First-principles data

- KRu4O8 (I4/m): DFT-PBEsol N(E) within ~0.4 eV of EF 0.703 states/eV per atom
- ZrMoO4 (zirconium molybdenum oxide) (P21), +4.5% uniaxial strain along [001]: DFT-PBEsol N(E) within ~0.4 eV of EF 0.340 states/eV per atom, energy relative to the unstrained structure 14.52 meV per atom, uniaxial stress (tension positive) 9.885 GPa
- MnFePd intermetallic (Cm), on the lattice of MnFeNi: vdW-DF N(E) within ~0.4 eV of EF 1.055 states/eV per atom, maximum spin magnetic moment on a single atom 1.586 μ_B
- CrMnV2O7 (chromium manganese vanadium oxide) (C2): DFT (LDA) N(E) within ~0.4 eV of EF 0.289 states/eV per atom, spin polarization near EF 65.49 %, maximum spin magnetic moment on a single atom 4.127 μ_B